Calculated properties

According to HSE06, rhombohedral Sc₂GeSe (space group R-3m, #166) (remark: doubtful: it includes the strain energy of another functional's geometry) has a heat of formation of -1.40 eV per atom. According to LDA, monoclinic Al₄PtCuMo₈Nb₂ (space group Cm, #8) (remark: doubtful: it includes the strain energy of another functional's geometry) has a heat of formation of -0.14 eV per atom. At the r2SCAN+rVV10 level, RhCu4Al5 (space group P4/m) shows a heat of formation of -0.42 eV per atom. At the rev-vdW-DF2 level, an isolated sheet of monoclinic Ga₂InTeSe₂ (space group Cm, #8) (1 monolayer) shows a heat of formation of -0.38 eV per atom. At the SevenNet-l3i5+D3(BJ) (machine-learned potential) level, monoclinic Zn₅MgSTe₄Se (space group Pm, #6) shows a heat of formation of -0.57 eV per atom. At the PBEsol level, monoclinic Mg₆Si₂SO (space group C2/m, #12) shows a heat of formation of -0.73 eV per atom. According to PET-OMAD-S (machine-learned potential), Pt2AuCuPd4 (space group I4/mmm) has a heat of formation of -0.04 eV per atom. According to r2SCAN, monoclinic Al₂AgNa₃B₂S₈ (space group C2, #5) has a heat of formation of -1.00 eV per atom. According to MACE-MPA-0 (machine-learned potential), tetragonal GaLa₃O (space group P4/mmm, #123) (remark: doubtful: it relaxed to a cell whose proportions differ from the given one's by over 8%) has a heat of formation of -1.39 eV per atom. At the r2SCAN level, tetragonal In₃Hg₂Li₃S₈ (space group P-4, #81) shows a heat of formation of -0.92 eV per atom. According to LDA, tetragonal AlNi₂V (space group P4/mmm, #123) (remark: doubtful: it includes the strain energy of another functional's geometry) has a heat of formation of -0.41 eV per atom. According to r2SCAN, tetragonal SnIn₂ZnSb₄ (space group I-42m, #121) has a heat of formation of -0.17 eV per atom. At the PBEsol level, monoclinic RuFe₃P₄ (space group C2, #5) shows a heat of formation of -0.46 eV per atom. At the PBEsol level, cubic Ni₅PdSe₈ (space group F-43m, #216) shows a heat of formation of -0.34 eV per atom. At the HSE06 level, Ag2CdSiSSe3 (space group Cm) shows a heat of formation of -0.49 eV per atom. According to r2SCAN, orthorhombic AlPd₂Ba (space group Pmmn, #59) has a heat of formation of -0.77 eV per atom. According to PBEsol, trigonal Bi₃In₄Au₃ (space group P3m1, #156) has a heat of formation of -0.04 eV per atom. According to TM, perovskite OsNaO₃ (remark: doubtful: it includes the strain energy of another functional's geometry) has a heat of formation of -1.23 eV per atom. According to PET-OMat-S (machine-learned potential), Sc2S (space group P63/mmc) has a heat of formation of -1.16 eV per atom. According to PET-MAD-S 1.6 (machine-learned potential), monoclinic MoHf₃S₄Te₂Se₂ (space group Cm, #8) has a heat of formation of -1.21 eV per atom. At the r2SCAN+rVV10 level, orthorhombic Al₃Cu₂CoZrSc₂ (space group Amm2, #38) shows a heat of formation of -0.48 eV per atom. According to r2SCAN, CuAgZn4Al2Se8 (space group Cm) has a heat of formation of -0.75 eV per atom. According to LAK, orthorhombic Ir₅Ta₃ (space group Pbam, #55) (remark: doubtful: it includes the strain energy of another functional's geometry) has a heat of formation of -0.70 eV per atom. According to r2SCAN-L, trigonal Nb₅Ta₃C₆Si₂ (space group P3m1, #156) (remark: doubtful: it includes the strain energy of another functional's geometry) has a heat of formation of -0.61 eV per atom. According to PBEsol, Y4Co4InGa (space group C2) has a heat of formation of -0.37 eV per atom. At the r2SCAN level, monoclinic Zn₂In₂La₂TeSe₅ (space group Pm, #6) shows a heat of formation of -1.20 eV per atom. At the PBEsol level, cubic Rh₂Mg (space group Fd-3m, #227) shows a heat of formation of -0.19 eV per atom. According to PET-OMat-S (machine-learned potential), orthorhombic In₂Al₂Cu₄La₃ (space group Fmm2, #42) has a heat of formation of -0.30 eV per atom. At the r2SCAN level, BaAg2VSe4 (space group I222) (remark: doubtful: it includes the strain energy of another functional's geometry) shows a heat of formation of -0.94 eV per atom. At the PET-OMAD-S (machine-learned potential) level, an isolated sheet of tetragonal V₃S₂ (space group I4/mmm, #139) (1 monolayer) (remark: doubtful: it includes the strain energy of another functional's geometry) shows a heat of formation of -0.85 eV per atom. At the HSE06 level, Ti3V3Pt2 (space group R32) shows a heat of formation of -0.65 eV per atom. At the PBEsol level, orthorhombic CuAg₂ (space group Fmmm, #69) shows a heat of formation of 0.03 eV per atom.